| Crystal | Space group | Case | Theory | Remark | ¹⁷⁷Hf A-tensor eigenvalue of smallest magnitude [MHz] | Hafnium-177 hyperfine interaction tensor eigenvalue with the middle absolute value [MHz] | ¹⁷⁷Hf HFC principal value A_ii (greatest in magnitude) [MHz] |
|---|---|---|---|---|---|---|---|
| hafnium(IV) oxide | Pca2_1 | silicon-yttrium pair (Si_{Hf}–Y_{Hf}), charge 0, spin 1/2, about C1 symmetry, nucleus: Hf with 7 O at 2.08 to 2.34 Å, 3.38 Å from the atom with the most spin | HSE06 hybrid DFT | a lower, rearranged state exists; the electron may be partly the host's own; the isotropic part lacks core polarization | -10.4 | -11.1 | -11.7 |